Computed values

1. Ba3SrTa2O9 (P-3m1), -1.5% biaxial strain in the (0001) plane: LDA hole mass (harmonic mean over directions) 1.397 m_e, energy relative to the unstrained cell 3.985 meV/atom, mean in-plane stress, positive in tension -2.891 GPa